[CCSD(T)//ωB97X-D3(BJ)] gaseous ZrF3, name: zirconium trifluoride: vertical ionization potential = 8.19 eV
[ωB97X-D3(BJ)] gaseous ZrCl2(OH)⁺, singlet, cation of: dichloro(hydroxo)zirconium: zero-point vibrational energy (ZPVE) = 0.428 eV, lowest harmonic vibrational frequency = 92 cm-1, ω_max (harmonic) = 3861 cm-1
[transition-state theory on r²SCAN+rVV10] β-Si3N4(0001) with 6.0 OH/nm² and 6.0 NH/nm², reaction C4H12NSi* + H2 → C4H13NSi + H* at a full inhibitor layer of bis(dimethylamino)dimethylsilane (bound by SiMe2(NMe2)2 + H* → SiC4H12N* + C2H7N; 2.0 per nm²), 1.50 nm² cell, gas at 10 Pa (remark: this method missed its lab check on layers' densities and losses; the slab has a lower form): log10(r_net / s⁻¹) per site at 150 °C, competing reactions neglected = -27.9, log10(r_net / s⁻¹) per site at 250 °C, competing reactions neglected = -22.0, log10(r_net / s⁻¹) per site at 350 °C, competing reactions neglected = -18.0, log10(r_net / s⁻¹) per site at 450 °C, competing reactions neglected = -15.1
[HSE06 on r²SCAN geometries] amorphous multicomponent oxide with In, Ga and Zn cations in a mole ratio of 4:2:3, O atom (bonded to 2 In, 1 Ga and 1 Zn at 1.93 to 2.18 Å), defect-free, quenched sample 1 (remark: such values missed their lab check; a learned potential made the glass): ¹⁷O quadrupole coupling C_Q (eQV_zz/h) = 2.82 MHz
[RPBE//r²SCAN+rVV10] bare bixbyite In2O3(111), reaction In(CF3COO)* + CF3COOH(g) → In(CF3COO)2* + H* (on O) at a top In atom (originally bonded to 5 O), 1.78 nm² cell (remark: not checked against measurements; a state may be metastable): ΔE_rxn for the ligand-uptake step = -0.22 eV
[ωB97X-D3(BJ)] gaseous SiHF2Cl⁻, doublet, anion of: chlorodifluorosilane (remark: the ion is at best metastable): zero-point vibrational energy (ZPVE) = 0.386 eV, lowest harmonic vibrational frequency = 172 cm-1, ω_max (harmonic) = 2120 cm-1
[r²SCAN+rVV10] Zr:HfO2 (monoclinic P21/c, 50% cation substitution, adjacent cation planes ⊥ polar-phase a axis filled in sequence), stress-free, Hf16Zr16O64 cell (remark: not checked against measurements): arithmetic mean of the Voigt and Reuss bulk moduli = 180 GPa, polycrystalline shear modulus in the Hill approximation = 99 GPa
[RPBE//rev-vdW-DF2] adlayer of NiCp on Si-terminated NiSi2(111), 1.54 nm² cell (remark: not checked against measurements; the surface itself rearranges; at best metastable in rev-vdW-DF2): integral formation energy per adsorbate at 5.2 nm⁻², Ni(s)/CH4(g)/H2(g) references = 7.44 eV
[ωB97M-V/SMD//B3LYP-D4 with no outer waters] [Ru(HO2)(H2O)5]²⁺ complex in water, octahedral, doublet, ligand bound by 1 O, protonated at O; ligand, in any protonation state: peroxide: Wiberg bond index (WBI) for Ru–O(ligand) = 0.84, minimum Ru–water Wiberg bond order = 0.28, max. WBI(Ru–OH2) = 0.36
[CCSD(T)//PBE0-D3(BJ)] gas-phase reaction SiF3Br → SiF2Br + F: BDE at 298 K = 668.3 kJ mol⁻¹
[CCSD(T)//ωB97X-D3(BJ)] gas-phase ion-pair formation e⁻ + SnEt3 → SnEt2⁻ + C2H5⁺ + e⁻ (remark: not checked against measurements): thermochemical reaction threshold ΔE(0 K) = 8.78 eV
[transition-state theory on RPBE//r²SCAN+rVV10] biaxially strained (−3.0%) clean Si(001)-(2×1), reaction PH3(g) → PH2* + H* (dissociative adsorption) at the two atoms of one dimer (bare Si and bare Si), 2.22 nm² cell (remark: r2SCAN+rVV10 missed its lab check on barriers): log10(k/s⁻¹) from the adsorbed state at 800 °C = 9.5, log10(k/s⁻¹) from the adsorbed state at 1000 °C = 10.0
[r²SCAN-D4//ωB97X-D3(BJ)] exchange reaction ZrCl4(g) + SiH(CH3)3(g) → ZrHCl3(g) + SiCl(CH3)3(g) (remark: not checked against measurements; the saddle lies below the separated products): activation enthalpy at 298 K relative to the separated reactants on the singlet surface = 88.6 kJ mol⁻¹
[DD-PBE0 on r²SCAN geometries] isolated K atom dissolved in a-SiOC (9% C, no H), Fermi level at mid-gap (remark: not checked against measurements; the glass is a bond-switching model): energetically favored charge state = 1 e
[PBE0-D3(BJ)/SMD//B3LYP-D4] the aqueous cleavage of the Sn-O bond of Sn(OH)3-OZn(OH)(H2O)2 (a cluster model of an oxide of In, Ga, Zn or Sn, such as IGZO or ITO) by HF2⁻, 3 further explicit waters, etchant at 1 mol/L, an alternative to the lowest path found, a path on which the metal first binds the new group (remark: this method missed its lab check; the metal has fewer neighbors than in many solids, so may react far more easily than its film; the metal may hold too few waters; ωB97M-V's barriers on metals are below measured ones; forms with a further bridge, which can be much lower, were left out): Δ‡G at 25 °C (greatest increase from the reactants or any preceding local minimum) = 64.5 kJ mol⁻¹
[RPBE//rev-vdW-DF2] reaction Rh(hfac)(CO)2* + O* → Rh(hfac)(CO)* + CO2* on Rh(111), hfac: hexafluoroacetylacetonate (remark: the saddle is only one stage's, and another may be higher; DFT didn't follow the whole path): ΔE‡ from the separately adsorbed reactants = 1.43 eV
[r²SCAN] amorphous multicomponent oxide with In, Ga and Zn cations in a mole ratio of 3:1:1, In atom (bonded to 5 O; 3.55 Å from the defect) at an O vacancy holding one H (charge +1; as H on metal; the missing O was bonded to 2 In and 1 Zn; nearest metals In at 1.9 Å, In at 2.2 Å, Zn at 3.0 Å, Ga at 3.2 Å and In at 3.7 Å) (remark: such values missed their lab check, which had only other elements; a learned potential made the glass; includes a lasting rearrangement of the glass): ¹¹⁵In quadrupolar coupling constant C_Q = 313 MHz, asymmetry parameter η of the electric field gradient tensor = 0.55
[r²SCAN+rVV10] hydroxylated α-cristobalite SiO2(101) (single silanols, 4.9 OH/nm²), band of the symmetric Si-Cl stretch of Cl bonded to Si (mixed with the skeletal bend at Si bonded to C, two Cl and O; one mode per cell) at the reacting site after the step O-H* + Si(nPr)Cl3 → O-Si(nPr)Cl2* + HCl, 1.6 nm² cell (remark: the product may have lower forms): mean bond distance of the stretching bonds = 2.050 Å, Cartesian interatomic force constant along the bond = 14.0 eV/Å², contribution of the assigned motion to the band = 53 %
[HSE06 on r²SCAN geometries] amorphous InGaZnO4 of low density (4.75 g/cm³), O atom (bonded to 2 Ga and 1 Zn; 3.78 Å from the defect) at an O vacancy (charge 0; the missing O was bonded to 1 In, 1 Ga and 1 Zn; nearest metals Ga at 1.5 Å, In at 1.9 Å, Zn at 2.2 Å, Ga at 3.3 Å and Ga at 3.4 Å) (remark: such values missed their lab check; a learned potential made the glass): ¹⁷O quadrupole coupling C_Q (eQV_zz/h) = 4.46 MHz
[PBEsol + Boltzmann transport with a constant mean free path] cubic RhSi (P213), r2SCAN structure (remark: the same calculation in r2SCAN missed its lab check; the mean Hall coefficient's sign depends on the scattering that is assumed): ordinary RH at 295 K (low-field limit, negative if electron-like) = 3.94 ×10⁻¹⁰ m³/C
[PBEsol + Boltzmann transport] CaNi2Si2 (I4/mmm) (remark: the same calculation in r2SCAN missed its lab check): electron-phonon resistivity at 673 K along [100] = 31.4 micro-ohm cm, ρph along the c axis at 673 K = 28.5 micro-ohm cm, direction-averaged phonon-limited resistivity at 673 K = 30.3 micro-ohm cm
[r²SCAN on r²SCAN+rVV10 geometries] amorphous SiCN:H dielectric whose H atomic fraction is 39% (represented by Si36N22C28H54), reaction Si-C + HBr → Si-Br + H-C of one molecule with one Si-C bond, at one 1.89 Å bond picked for a low transition state, with the attacked Si bonded to 1 H, 2 N and 1 C, and the leaving C to 1 H and 3 Si at angles of 99°, 112° and 124° to the bond (remark: barely checked against measurements; the glass is a bond-switching model; probably about 0.2 eV too low, to judge by coupled cluster on molecules; the highest of 2 saddles): saddle-point energy (isolated molecule + pristine glass taken as zero) = 0.82 eV, energy barrier relative to the most stable pre-reaction complex at the bond = 1.04 eV
[harmonic transition-state theory on optB88-vdW//rev-vdW-DF2] decomposition of adsorbed SiF2I to adsorbed SiFI and adsorbed F on the silicon-terminated (10-11) face of hexagonal MoSi2 (remark: the same calculation in rev-vdW-DF2 missed its lab check on barriers; the surface itself rearranges): log10 of the backward rate constant in site⁻¹ s⁻¹ at 300 °C and unit coverages = 9.7
[binary-encounter-Bethe (BEB) theory on Hartree-Fock orbitals with an ωB97M-V threshold] gaseous RuMeF, name: fluoro(methyl)ruthenium (remark: not checked against measurements; Hartree-Fock's electronic state may differ from DFT's): maximum total electron ionization cross section σ_max = 8.48 Å², energy of the electron-impact ionisation cross-section maximum = 87 eV